* Mg$_4$RhPt$_2$Au (R$\bar{3}$m): DFT-r2SCAN ΔE$_f$ -0.72 eV atom⁻¹
* SrLa$_2$Cu$_2$O$_6$ (I4/mmm): r2SCAN+U ΔE$_f$ -2.59 eV atom⁻¹